| formula | space group | functional | heat of formation [eV atom⁻¹] |
|---|---|---|---|
| Y2Ge2O7 | C2/c | MACE-MPA-0 (machine-learned potential) | -2.77 |
| SnRe2S5Te | P3m1 | r2SCAN+D3(BJ) | -0.21 |
| In4Te2SeS | R3m | PET-OMAD-S+D3(BJ) (machine-learned potential) | -0.33 |
| Cd4S2SeTe | C2 | HSE06 | -0.69 |